Calculated properties

Formula & Symmetry & System & Functional & Result \\
\hline
CdZnIn$_4$O$_8$ & F$\bar{4}$3m & N replacing O (next to 1 Cd and 3 In), with 6.25% nitrogen & DFT (LDA) & net magnetic moment of the simulation cell (spin only) 1 μB; largest atomic spin magnetic moment 0.505 μB \\
Ga$_3$Al$_2$As$_3$Sb$_2$ & I$\bar{4}$m2 & - & SevenNet-0 (machine-learned potential) & enthalpy of formation -0.29 eV/atom \\